Calculated properties

orthorhombic Ca2AgSn [#38], (100) in-plane biaxial strain of +2.4%, no out-of-plane cell relaxation; PBEsol; energy relative to the unstrained cell: 7.230 meV/atom; mean in-plane stress, positive in tension: 1.875 GPa
monoclinic Co2InSb [#4], uniaxial strain ∥ [001]: -1.5%; r2SCAN; energy relative to the unstrained cell: 1.421 meV/atom; uniaxial stress, positive in tension: -1.883 GPa
orthorhombic In2AlGaAsSb3 [#38], shear strain of +3.6% between the [001] and [010] directions; MACE-MPA-0 (machine-learned potential); energy relative to the unstrained cell: 3.661 meV/atom; shear stress: 1.034 GPa
GaAlAsSb [P3m1], -1.5% biaxial strain in the (0001) plane, other dimensions held; PET-MAD-S 1.6 (machine-learned potential); energy relative to the unstrained cell: 5.113 meV/atom; mean in-plane stress, positive in tension: -2.163 GPa
orthorhombic FeCoPtNi [#47], -1% isotropic strain within the (001) plane; PET-OMat-S (machine-learned potential); energy relative to the unstrained cell: 2.200 meV/atom; mean in-plane stress, positive in tension: -2.901 GPa
GaAs, -1% isotropic strain within the (110) plane; GFN1-xTB (tight binding); energy relative to the unstrained cell: 1.588 meV/atom; mean in-plane stress, positive in tension: -1.075 GPa
trigonal Hg3SeTe2 [#156], -3.6% axial strain along [0001] at fixed cross-section; optB88-vdW; energy relative to the unstrained cell: 8.846 meV/atom; uniaxial stress, positive in tension: -2.277 GPa
monoclinic Zr6CN5 [#12], +1% isotropic strain within the (010) plane; PET-MAD-S 1.6 (machine-learned potential); energy relative to the unstrained cell: 4.114 meV/atom; mean in-plane stress, positive in tension: 5.103 GPa